| formula | space group | case | functional | remark | result |
|---|---|---|---|---|---|
| tetragonal Pd4CuGaAs | No. 123 | - | DFT (PBEsol) | - | density of states within about 0.4 eV of the Fermi energy 0.394 states/eV per atom |
| tetragonal SrRu2GeP | No. 107 | neutral oxygen interstitial (O_{i}), supercell of 25 atoms | r2SCAN+rVV10 | - | density of states within about 0.4 eV of the Fermi energy 0.355 states/eV per atom |
| tetragonal Ir5Rh4Co | No. 123 | - | DFT (PBEsol) | - | density of states within about 0.4 eV of the Fermi energy 1.188 states/eV per atom; degree of spin polarisation around EF -2.54 %; largest local spin magnetic moment μ_spin 1.199 μ_B |
| tetragonal MgLa2Sn9 | No. 123 | - | BEEF-vdW | - | density of states within about 0.4 eV of the Fermi energy 0.533 states/eV per atom |
| trigonal TaSi2 (tantalum disilicide) | No. 153 | substitutional manganese impurity at the tantalum site (Mn_{Ta}), 1 of 9 replaced | hybrid DFT (HSE06) | - | density of states within about 0.4 eV of the Fermi energy 0.215 states/eV per atom |
| cubic IrPdCuGa | No. 216 | - | rev-vdW-DF2 | - | density of states within about 0.4 eV of the Fermi energy 0.438 states/eV per atom |
| rhombohedral Nb7Rh | No. 166 | neutral vacant niobium site (Va_{Nb}) (site 1 of 3), supercell of 32 atoms | DFT (r2SCAN) | - | density of states within about 0.4 eV of the Fermi energy 0.931 states/eV per atom |
| hexagonal Ta2CrB6 | No. 191 | substitutional phosphorus impurity at the boron site (P_{B}) (site 1 of 2), 1 of 24 replaced | BEEF-vdW | - | density of states within about 0.4 eV of the Fermi energy 0.392 states/eV per atom; degree of spin polarisation around EF 19.38 %; net spin magnetic moment per cell 8.291 μ_B; largest local spin magnetic moment μ_spin 2.111 μ_B |
| Nb4Sn3 | I4/mmm | Ga substituting for Sn (14-fold site), 1 in 15 | DFT (PBEsol) | - | density of states within about 0.4 eV of the Fermi energy 0.567 states/eV per atom |
| cubic HfMoFe4 | No. 216 | - | DFT (r2SCAN) | - | density of states within about 0.4 eV of the Fermi energy 0.764 states/eV per atom; degree of spin polarisation around EF 40.65 %; largest local spin magnetic moment μ_spin 2.587 μ_B |
| tetragonal VNi5In | No. 123 | - | SOGGA11 | - | density of states within about 0.4 eV of the Fermi energy 0.739 states/eV per atom |
| orthorhombic ZrPt7Ge2 | No. 69 | substitutional copper impurity at the platinum site (Cu_{Pt}) (10-fold site), 1 of 21 replaced | DFT (r2SCAN) | - | density of states within about 0.4 eV of the Fermi energy 0.283 states/eV per atom |
| triclinic GeBiTe3 | No. 2 | neutral vacant tellurium site (Va_{Te}) (6-fold site), supercell of 30 atoms | rVV10 | - | density of states within about 0.4 eV of the Fermi energy 0.501 states/eV per atom |
| tetragonal Sr2Ti2O5 | No. 123 | neutral vacant oxygen site (Va_{O}) (site 1 of 2), supercell of 36 atoms | r2SCAN+rVV10 | - | density of states within about 0.4 eV of the Fermi energy 0.336 states/eV per atom |
| hexagonal CaPd4Al6 | No. 187 | substitutional nickel impurity at the palladium site (Ni_{Pd}) (9-fold site), 1 of 12 replaced | hybrid DFT (HSE06) | - | density of states within about 0.4 eV of the Fermi energy 0.285 states/eV per atom |
| hexagonal LaPtCu4 | No. 187 | substitutional silver impurity at the platinum site (Ag_{Pt}), 1 of 6 replaced | hybrid DFT (HSE06) | - | density of states within about 0.4 eV of the Fermi energy 0.391 states/eV per atom |
| ZrNiInSe3 | Cmcm | - | DFT-LDA | - | density of states within about 0.4 eV of the Fermi energy 0.574 states/eV per atom |
| orthorhombic ordered ZnS0.6Se0.4 | No. 71 | - | DFT (PBEsol) | - | density of states within about 0.4 eV of the Fermi energy 0.239 states/eV per atom |
| monoclinic La4BiP2Te | No. 10 | - | OFR2 | - | density of states within about 0.4 eV of the Fermi energy 0.352 states/eV per atom |
| monoclinic Hf3C2 | No. 12 | - | DFT (r2SCAN) | - | density of states within about 0.4 eV of the Fermi energy 0.439 states/eV per atom |
| triclinic IrPtPd4Ge8 | No. 2 | - | DFT (PBEsol) | - | density of states within about 0.4 eV of the Fermi energy 0.319 states/eV per atom; energy relative to the composition-weighted average of PtPd2Ge4 and IrPd2Ge4 in their C2/m forms 0.573 meV/atom |
| trigonal Sc3GeS2 | No. 164 | - | r2SCAN+rVV10 | - | density of states within about 0.4 eV of the Fermi energy 0.390 states/eV per atom |
| monoclinic Ti4TaAl5 | No. 10 | neutral titanium antisite on the aluminum site (Ti_{Al}) (site 1 of 3), supercell of 30 atoms | HSE12 | - | density of states within about 0.4 eV of the Fermi energy 0.509 states/eV per atom |
| Hf4GeC2P | P-6m2 | - | DFT-LDA | - | density of states within about 0.4 eV of the Fermi energy 0.320 states/eV per atom |
| hexagonal Ni3AgIn2 | No. 187 | substitutional silicon impurity at the indium site (Si_{In}) (6-fold site), 1 of 12 replaced | DFT (r2SCAN) | - | density of states within about 0.4 eV of the Fermi energy 0.669 states/eV per atom |
| tetragonal La8Sn5Te | No. 82 | neutral vacant tin site (Va_{Sn}) (site 2 of 2), supercell of 28 atoms | DFT-LDA | - | density of states within about 0.4 eV of the Fermi energy 0.934 states/eV per atom |
| orthorhombic CaLaAgSi3 | No. 69 | substitutional zinc impurity at the silicon site (Zn_{Si}) (site 1 of 2), 1 of 12 replaced | DFT (PBEsol) | - | density of states within about 0.4 eV of the Fermi energy 0.372 states/eV per atom |
| Mn5Si3-type Y5Si3 | - | substitutional sodium impurity at the yttrium site (Na_{Y}) (15-fold site), 1 of 20 replaced | DFT-LDA | - | density of states within about 0.4 eV of the Fermi energy 0.670 states/eV per atom |
| cubic SrPdAg4 | No. 216 | substitutional yttrium impurity at the strontium site (Y_{Sr}), 1 of 4 replaced | TPSS | doubtful: the average over energy may be far from the value at the Fermi level itself, and can even change the other way | density of states within about 0.4 eV of the Fermi energy 0.341 states/eV per atom |
| trigonal YScCu2Ga2 | No. 164 | substitutional aluminum impurity at the gallium site (Al_{Ga}), 1 of 12 replaced | DFT (r2SCAN) | - | density of states within about 0.4 eV of the Fermi energy 0.470 states/eV per atom |
| Sc6Pd5In | C2/m | neutral Sc vacancy (next to 1 In, 7 Pd and 6 Sc), 24-atom cell | rev-vdW-DF2 | - | density of states within about 0.4 eV of the Fermi energy 0.729 states/eV per atom |
| monoclinic Y4HfC3N2 | No. 8 | - | GAM | - | density of states within about 0.4 eV of the Fermi energy 0.493 states/eV per atom; energy relative to the composition-weighted average of Y4HfN5 and Y4HfC5 in their I4/m forms 1.482 meV/atom |